With r²SCAN, we obtain for a La2SbO(001) slab (P4/nmm) an electron work function of 1.82 eV.